DFT results

An F atom (bonded to 2 Hf of the surface; one of 2 alike) of reacted XeF2 (split into Xe (on Hf) and 2 × F (on Hf)) on bare m-HfO2(001) surface (surface coverage 0.95 nm⁻²) was studied in HSE06 ΔSCF on r2SCAN+rVV10 geometries (remark: its lab check passed, but had no case like this; the surface is metastable, as it has a lower form; other products may be lower), where its E_B(F 1s) (adsorbate-free surface E_vac = 0, calibrated to one experimental line) equals 690.28 eV.